Task: estimate the PBEsol result for the Σ3 (111)[1-10] symmetric tilt grain boundary in bcc Mo (remark: not checked against measurements).
Answer: work of separation into two free surfaces 4.73 J/m2

Q: What does rev-vdW-DF2 give for one Bi atom on suspended single-layer 1H-TaS<sub>2</sub> with one O substituting for S on the upper side (at the saddle point for penetration through the sheet)?
A: The sheet distortion energy (E<sub>dist</sub>) is 5.77 eV.

Q: What does PBEsol ΔSCF on r2SCAN+rVV10 geometries give for a surface F atom (bonded to 2 In; level with the surface's top heavy atom; one of 3 alike) of fluorinated (111) surface of cubic bixbyite In<sub>2</sub>O<sub>3</sub> with 3.4 bridging F atoms per nm² (remark: its lab check passed, but had no case like this)?
A: The F 1s core-electron binding energy (CEBE) relative to vacuum after calibration to a single measured line is 689.25 eV.

Q: What does rev-vdW-DF2//r2SCAN+rVV10 give for the reaction SiH4(g) → SiH3* + H* (dissociative adsorption) at neighbouring atoms of two dimers in one row (bare Ge and bare Ge) on clean Si(001)-2×1 (2.36 nm² cell) (remark: r2SCAN+rVV10 missed its lab check on barriers; a state with two lone dangling bonds may have a lower, spin-polarized form)?
A: The activation barrier from the adsorbed state is 0.59 eV, the saddle-point energy relative to the separated reactants is 0.26 eV, the reverse activation energy is 1.29 eV and the energetic span of the reaction path (largest rise from any state to a later one) is 0.59 eV.

Q: What does optB88-vdW//rev-vdW-DF2 give for adsorbed N<sub>2</sub> on Al/Sc-terminated Al<sub>3</sub>Sc(111) (remark: the same calculation in rev-vdW-DF2 missed its lab check on binding energies)?
A: The Gibbs adsorption energy within the harmonic approximation at 200 °C and 10 Pa is 0.18 eV, the Gibbs adsorption energy within the harmonic approximation at 300 °C and 10 Pa is 0.44 eV and the Gibbs adsorption energy within the harmonic approximation at 400 °C and 10 Pa is 0.70 eV.

Task: estimate the RPBE//rev-vdW-DF2 result for the decomposition of surface-bound SiCl2CH3 to surface-bound SiClCH3 and chlorine adatom on Ir(111).
Answer: E<sub>a</sub> from the adsorbed reactant 0.47 eV

Q: What does r2SCAN+rVV10 give for one He atom on free-standing graphene with a divacancy whose 4 rim atoms are replaced by O (at the transition state for permeation)?
A: The separation from the middle plane of the host sheet is 0.00 angstrom, the lateral distance from the defect center is 0.00 angstrom, the Bader charge on He is -0.02 e, the smallest separation between the guest helium and any oxygen atom of the host sheet is 1.95 angstrom, the aperture expansion (mean in-plane nearest-neighbor displacement away from the guest) is 0.06 angstrom and the maximum displacement of the membrane atoms is 0.06 angstrom.

Q: What does r2SCAN-D4//ωB97X-D3(BJ) give for the loss of O⁻ from Nb(O)H3 on gas-phase electron attachment to leave neutral NbH3 (remark: not checked against measurements; a structure keeps a stray imaginary mode)?
A: The thermodynamic energy threshold E<sub>thr</sub> at 0 K is 6.55 eV.

Task: estimate the PBEsol result for orthorhombic ZrO<sub>2</sub> (space group Pbca, antipolar) (polar-phase (111) in-plane lattice, ε<sub>∥</sub> = -3%, this phase in its lowest-energy epitaxial orientation) (remark: not checked against measurements).
Answer: energy above the polar Pca2_1 film -20.0 meV per formula unit

Q: What does HSE06 give for substitutional Re (ReSi) in elemental silicon (most stable configuration of each charge state)?
A: The (0/+) donor level above the valence band is 0.03 eV, the shift per unit pressure of the (+1/0) defect level measured from the valence band edge, E<sub>T</sub> − E<sub>V</sub> is -9 meV/GPa and the shift per unit pressure of the (+1/0) trap depth measured from the conduction band edge, E<sub>C</sub> − E<sub>T</sub> is -8 meV/GPa.
Experiment gives Si (Fd-3m) a defect level below the conduction band of 0.35 eV (single crystal, for Re, donor, DLTS).

Q: What does optB88-vdW//r2SCAN+rVV10 give for the reaction O-[C3H9Si]* + MoO2Cl2 → O-MoOCl2(O[C3H9Si])* at a full inhibitor layer of (dimethylamino)trimethylsilane (bound by SiMe3(NMe2) + H* → SiC3H9* + C2H7N; 2.5 per nm²) on a-Si<sub>2</sub>N<sub>2</sub>O with mixed termination (1.7 NH<sub>2</sub> + 3.4 OH + 3.4 NH per nm²) (surface cell area 1.18 nm²) (remark: not checked against measurements; its edge-sharing tetrahedra may be unusually reactive; one patch of a glass that a learned potential made; the slab has a lower form)?
A: The E<sub>TS</sub> − E(separated reactants) is 1.26 eV, the E<sub>a</sub> from the adsorbed state is 1.80 eV and the reaction energy from the separated reactants to the adsorbed products is -0.26 eV.

Q: What does rev-vdW-DF2 give for the reaction TiCp(NH)Cl2* → TiCpNCl2* + H* on N/Ti-terminated TiN(100) (remark: this method puts whole depositions too far uphill)?
A: The energy of reaction with all species adsorbed separately is 0.65 eV.

Q: What does PBE0-D3(BJ)//ωB97X-D3(BJ) give for gaseous SOF4 (name: thionyl tetrafluoride) (remark: this method's mean absolute error is over its lab check's limit)?
A: The adiabatic electron affinity E<sub>ea</sub> is 2.47 eV.

Task: estimate the rev-vdW-DF2 result for θ-CuAl<sub>2</sub>(001) slab with Al termination and a CO adsorbate layer (supercell area of 1.46 nm²) (remark: not checked against measurements; the surface itself rearranges).
Answer: adsorption energy per adsorbate averaged over the adlayer, 5.5 per square nanometre, negative if bound -1.00 eV and adsorption energy per adsorbate averaged over the adlayer, 17.1 per square nanometre, negative if bound -0.63 eV

Task: estimate the harmonic transition-state theory on r2SCAN+rVV10//rev-vdW-DF2 result for the reaction Al(N(CH3)2)3* → Al(N(CH3)2)2* + N(CH3)2* on Al-terminated Al3Ta(110) (remark: the same calculation in rev-vdW-DF2 missed its lab check on barriers).
Answer: log10 of the forward rate coefficient in s⁻¹ at 200 °C 4.2, log10 of the forward rate coefficient in s⁻¹ at 300 °C 5.6, log10 of the forward rate coefficient in s⁻¹ at 400 °C 6.7, log10 of the reverse rate constant in s⁻¹ at 300 °C, per site at unit coverages 4.9 and log10 γ at 300 °C, γ = reaction probability per gas-surface collision 0.0

Task: estimate the LAK result for an O vacancy in a stack of amorphous HfO<sub>2</sub> sandwiched between W(110) electrodes, with an excess of 6.2 O per nm² (in the a-HfO<sub>2</sub> dielectric, 4.0 Å from the terminating plane of the electrode at interface 1, first shell of 4 Hf, density per area 8.8×10¹³ cm⁻²) (remark: one site in one model; only metastable here).
Answer: electron transfer to the electrode from the defect (QTAIM/Bader), number of electrons 0.92

Q: What does HSE06 give for Ba-substituted m-phase ZrO<sub>2</sub> (P21/c) with a Ba cation fraction of 3.12% and a compensating O-vacancy fraction of 1.56% (σ = 0, single SQS configuration, Zr<sub>31</sub>BaO<sub>63</sub>) (remark: not checked against measurements)?
A: The shortest lattice parameter of the pseudocubic cell is 5.153 angstrom, the intermediate pseudocubic lattice parameter is 5.227 angstrom and the largest of the three pseudocubic cell lengths is 5.330 angstrom.

Task: estimate the PBE0-D3(BJ)/SMD//B3LYP-D4 with 12 explicit outer waters result for the ligand substitution [Co(H<sub>2</sub>O)<sub>6</sub>]³⁺ + C<sub>2</sub>H<sub>4</sub>NO<sub>2</sub>⁻ → [Co(C<sub>2</sub>H<sub>4</sub>NO<sub>2</sub>)(H<sub>2</sub>O)<sub>4</sub>]²⁺ + 2 H<sub>2</sub>O in water (ligand, in any protonation state: glycinate) (remark: the same calculation in ωB97M-V/SMD missed its lab check; the method's mean absolute error on like measurements is 2.2 log units).
Answer: lg K for complex formation at 25 °C 19.6

Q: What does ωB97M-V//ωB97X-D3(BJ) give for the N-loss channel forming NO⁻ in DEA to gaseous N<sub>2</sub>O (parent molecule: nitrous oxide) (remark: not checked against measurements)?
A: The thermodynamic energy threshold E<sub>thr</sub> at 0 K is 4.77 eV.

Task: estimate the r2SCAN-D4//ωB97X-D3(BJ) result for the dissociation of RuCl(CO) into Ru(CO) and Cl in the gas phase (remark: not checked against measurements; a ground state's spin is unsure).
Answer: BDE(0 K) 3.61 eV

Task: estimate the PBEsol result for Ca<sub>3</sub>Zr<sub>2</sub>O<sub>7</sub> in the Ruddlesden-Popper structure (vanishing stress tensor) (remark: not checked against measurements).
Answer: energy relative to 2 perovskite CaZrO3 + 1 rock-salt CaO 204.1 meV per formula unit

Task: estimate the HSE06 on r2SCAN geometries result for an O atom (bonded to 2 Ga and 1 Zn; 3.03 Å from the defect) at interstitial H (charge +1; as a hydroxyl; nearest metals Ga at 2.3 Å, Zn at 2.6 Å, Ga at 2.9 Å, In at 3.1 Å and Ga at 3.2 Å) in amorphous InGaZnO_x (In/Ga/Zn molar ratio 2/2/1) (remark: such values missed their lab check; a learned potential made the glass; includes a lasting rearrangement of the glass).
Answer: C_Q (e²qQ/h) of ¹⁷O 5.50 MHz

Q: What does B2GP-PLYP-D3(BJ)//ωB97X-D3(BJ) give for the gas-phase dissociative ionization e⁻ + HfCpBr → HfCp⁺ + Br + 2 e⁻ (remark: not checked against measurements; a ground state's spin is unsure)?
A: The thermodynamic energy threshold E<sub>thr</sub> at 0 K is 10.82 eV.

Q: What does r2SCAN ΔSCF on r2SCAN+rVV10 geometries give for a surface Al atom (bonded to 6 Ru and 3 Al, and to O of the adsorbate; level with the adsorbate-free surface's top heavy atom) beside reacted N2O (split into N2 (on Ru) and O (on Al and Ru)) on pristine RuAl(110) (1.00 nm⁻² coverage) (remark: its lab check passed, but had no case like this; its calibration, in a metal, may not carry over; other products may be lower)?
A: The binding energy of the Al 2p3/2 photoemission line (zero at the Fermi level, calibrated using one measured line) is 72.06 eV.

Q: What does r2SCAN+rVV10 give for ZrCl4 adsorbed on a-SiO<sub>2</sub> with a surface OH coverage of 4.1 per nm² (surface cell area 1.45 nm²) (remark: one patch of a glass that a learned potential made; the slab has a lower form)?
A: The shortest zirconium–oxygen distance, from the molecule to the surface is 2.36 angstrom, the shortest chlorine–hydrogen distance, from the molecule to the surface is 2.35 angstrom, the largest relative Zr–Cl bond length change (elongation) in the adsorbed molecule is 6 % and the net Bader charge on the adsorbed molecule is -0.04 e.

Task: estimate the r2SCAN-D4//ωB97X-D3(BJ) result for the gas-phase dissociative ionization e⁻ + SnCl2(NMe3) → SnCl2 + NMe3⁺ + 2 e⁻ (remark: not checked against measurements).
Answer: thermodynamic energy threshold E<sub>thr</sub> at 0 K 8.62 eV

Q: What does r²SCAN give for ZrO<sub>2</sub>:(Ca,Ta) in the polar Pca2₁ phase, on 3.12% and 6.25% of cation sites respectively (σ = 0, single SQS configuration, Zr<sub>29</sub>Ta<sub>2</sub>CaO<sub>64</sub>) (remark: not checked against measurements)?
A: The a-axis lattice constant is 5.286 angstrom, the b-axis lattice constant is 5.067 angstrom and the lattice constant c is 5.098 angstrom.

Task: estimate the RPBE//r2SCAN+rVV10 result for the etch step (*Ge)SiHF2 + HF(g) → *GeH + SiHF3(g) (HF breaking the last Si-Ge back bond) on H-covered Ge(111) with one adatom bound to each topmost Ge (cell area 1.25 nm²) (remark: r2SCAN+rVV10 missed its lab check on barriers).
Answer: energy barrier from the adsorbed reactants to the transition state 1.41 eV, relative TS energy (separated reactants = 0) 1.40 eV and reverse barrier from the adsorbed products 2.58 eV

Q: What does r2SCAN+rVV10 give for Co-substituted m-phase HfO<sub>2</sub> (P21/c) with a Co cation fraction of 9.38% and a compensating O-vacancy fraction of 4.69% (σ = 0, single SQS configuration, Hf<sub>29</sub>Co<sub>3</sub>O<sub>61</sub>) (remark: not checked against measurements)?
A: The energy referenced to the polar Pca21 structure is -36.5 meV per formula unit.

Task: estimate the r2SCAN+rVV10 result for a 4-atom In cluster on bare tetragonal W2N(001), of the β-Mo2N type (lowest form found, unreacted with the surface) (remark: this method missed its lab check; the program warned about an electronic state; the slab's magnetism may be an artefact; the surface is metastable, as it has a lower form).
Answer: average adatom–adatom binding energy per atom of the cluster, isolated-adatom reference (positive = attractive) 0.02 eV, reaction energy for cluster(N) → cluster(N−1) + isolated adatom, all adsorbed 0.04 eV, binding energy per atom relative to free atoms (positive = bound) 3.53 eV and binding energy relative to separate adsorbed clusters of 2 and 2 atoms (positive if bound) 0.52 eV

Task: estimate the r2SCAN + one-dimensional multiphonon theory with HSE06 coupling result for Re on Si's site in β-Si3N4 in P63/m (net spin 0 μB at charge -1 and 1 μB at charge -2, in a metastable form at charge -1) (remark: one charge is never the lowest (negative U); other routes probably dominate; such values missed their lab check badly, and real capture can be far faster).
Answer: hole trapping cross-section at 300 K, direct multiphonon mechanism, trap charge -2 before capture 4.8e-18 cm²

Task: estimate the r2SCAN+rVV10 result for F2 adsorbed on hydroxylated monoclinic HfO2(-111), with 2.3 terminal OH and 2.3 bridging OH per nm² (coverage 0.76 per nm², reacted: split into 2 × F (on Hf), 1 F-F bond opened) (remark: not checked against measurements; other products may be lower).
Answer: reactive chemisorption energy, gas-phase reference (negative = exothermic) -4.74 eV